First-principles data

With HSE, we obtain for ordered In0.75Al1.25O3 (space group Ia-3d) a calculated Eg (direct) of 4.29 eV and a calculated E_gap with SO coupling of 4.22 eV.